First-principles data

PBEsol predicts that neutral antisite barium on the hafnium sublattice in BaHfSbBi [R3m] (28-atom cell) has a mean density of states in a window of roughly ±0.4 eV centred on EF of 0.320 states/eV per atom.
LAK gives Pt4NiSi5 [P3m1] a mean density of states in a window of roughly ±0.4 eV centred on EF of 0.345 states/eV per atom.
r²SCAN+rVV10 gives phosphorus replacing tellurium in SnSiTe [P4/nmm] (1 in 8) a mean density of states in a window of roughly ±0.4 eV centred on EF of 0.375 states/eV per atom.
LDA predicts that a neutral missing aluminum atom (next to 3 Ru) in RuNiAl6 [P-6m2] (32-atom cell) has a mean density of states in a window of roughly ±0.4 eV centred on EF of 0.302 states/eV per atom.
r²SCAN predicts that N substituting for C in CSi7 [P-4m2] (1 in 4) has a mean density of states in a window of roughly ±0.4 eV centred on EF of 0.085 states/eV per atom.
r²SCAN gives manganese replacing tungsten (site 1 of 3) in W3Mo5N8 [Cm] (1 in 6) (remark: doubtful) a mean density of states in a window of roughly ±0.4 eV centred on EF of 0.384 states/eV per atom.
r²SCAN predicts that VNbC2 [P-6m2] has a mean density of states in a window of roughly ±0.4 eV centred on EF of 0.518 states/eV per atom, a spin polarization P close to the Fermi level of 11.67 % and a maximum spin magnetic moment on a single atom of 0.635 Bohr magnetons.
vdW-DF-C09 gives LaY3P4 [I4/mmm] a mean density of states in a window of roughly ±0.4 eV centred on EF of 0.132 states/eV per atom.
PBEsol gives WMoSi4 [P-1] a mean density of states in a window of roughly ±0.4 eV centred on EF of 0.132 states/eV per atom.
PBE gives a neutral missing indium atom in Ni3InBi [P-6m2] (30-atom cell) a mean density of states in a window of roughly ±0.4 eV centred on EF of 0.785 states/eV per atom.
PBE gives InGa2As2Sb [P3m1] a mean density of states in a window of roughly ±0.4 eV centred on EF of 0.036 states/eV per atom.
PBE gives NbMoN2 [Imm2] a mean density of states in a window of roughly ±0.4 eV centred on EF of 0.399 states/eV per atom.
PBEsol predicts that AuNiO2 [P63/mmc] has a mean density of states in a window of roughly ±0.4 eV centred on EF of 0.540 states/eV per atom, a spin polarization P close to the Fermi level of 48.61 % and a maximum spin magnetic moment on a single atom of 0.626 Bohr magnetons.
AM05 predicts that bismuth replacing antimony in pyrite-type PtSb2 [Pa-3] (12.5% Bi) has a mean density of states in a window of roughly ±0.4 eV centred on EF of 0.215 states/eV per atom.
PBEsol predicts that Ag substituting for Pt in L11 PtCu [R-3m] (12.5% Ag) has a mean density of states in a window of roughly ±0.4 eV centred on EF of 0.459 states/eV per atom.
GFN1-xTB (tight binding) predicts that a neutral S vacancy (site 4 of 4) in NbMo3S8 [P-6m2] (36-atom cell) (remark: doubtful: it relaxed to a cell whose proportions differ from the given one's by over 8%) has a mean density of states in a window of roughly ±0.4 eV centred on EF of 0.297 states/eV per atom.
PBEsol predicts that Ta2TiCN2 [Pm] has a mean density of states in a window of roughly ±0.4 eV centred on EF of 0.394 states/eV per atom.
PBEsol predicts that a neutral missing molybdenum atom (site 1 of 2) in delta3-MoN (32-atom cell) has a mean density of states in a window of roughly ±0.4 eV centred on EF of 0.435 states/eV per atom.
r²SCAN predicts that NaLiMn2S4 [Pmm2] (remark: not the ground state; doubtful) has a mean density of states in a window of roughly ±0.4 eV centred on EF of 0.301 states/eV per atom and a spin polarization P close to the Fermi level of 99.87 %.
PBEsol predicts that neutral antisite titanium on the niobium sublattice in Ti2TaNbRu4 [R-3m] (32-atom cell) has a mean density of states in a window of roughly ±0.4 eV centred on EF of 1.014 states/eV per atom.
PBE predicts that a neutral missing titanium atom in TiNbRu4Al2 [R-3m] (32-atom cell) (remark: doubtful) has a mean density of states in a window of roughly ±0.4 eV centred on EF of 0.606 states/eV per atom.
PBEsol gives substitutional arsenic in Ge-I (1 in 32) a mean density of states in a window of roughly ±0.4 eV centred on EF of 0.186 states/eV per atom.
r²SCAN gives fcc Ir [Fm-3m] a mean density of states in a window of roughly ±0.4 eV centred on EF of 0.923 states/eV per atom.
PBEsol gives gold replacing platinum (next to 2 Pd, 2 Pt and 6 Si) in Pt2PdNiSi4 [Pm] (25% Au) a mean density of states in a window of roughly ±0.4 eV centred on EF of 0.301 states/eV per atom.